sodium vanadium fluoride Na₂V₃F₈ (space group C2/m) by r2SCAN+U -> electron effective mass along a direction 5° from the reciprocal axis c* 0.59 m0, electron effective mass along [010] 0.60 m0, me* (5° from [100]) 0.61 m0
Tl₂Ba₄O₆(CO₃) (space group Cm) by r²SCAN -> me* (11° from [100]) 0.63 m0, electron effective mass along a direction 11° from the reciprocal axis c* 0.66 m0, electron effective mass along [010] 0.80 m0
rubidium scandium tungsten oxide RbScW₂O₈ (space group P-3m1) by r²SCAN -> in-plane electron effective mass m*ab 0.97 m0, electron effective mass along the c axis 5.1 m0
NaGaSiS4 (space group Cmcm) by r²SCAN -> electron effective mass along the c axis 0.16 m0, electron m* (∥ a) 1.1 m0, electron effective mass along [010] 1.2 m0